First-principles data

H/Si(110) (1 ML, one H on each top Si), surface Si atom (bonded to 3 Si, and to F of the adsorbate; level with the adsorbate-free surface's top heavy atom; one of 2 alike) beside reacted XeF2 (split into Xe (with no bond to the surface) and 2 × F (on Si)), adsorption density 0.80 nm⁻²; r2SCAN+rVV10 (remark: other products may be lower); shortest Si–Si bond length 2.34 Å; Si-Si bond length (max) 2.35 Å; Si(surface)-F(adsorbate) bond distance 1.62 Å